First-principles data

monoclinic hafnium dioxide, H–In complex (H_{i}–In_{Hf}), most stable geometry for each charge state
functional: HSE06
remark: the pair may not be bound; not checked against measurements
lowest principal value of the elastic dipole (positive if it expands the crystal) (charge -2, Fermi level at the valence band top): 2.2 eV
middle principal value of the elastic dipole (positive if it expands the crystal) (charge -2, Fermi level at the valence band top): 6.9 eV
highest principal value of the elastic dipole (positive if it expands the crystal) (charge -2, Fermi level at the valence band top): 17.0 eV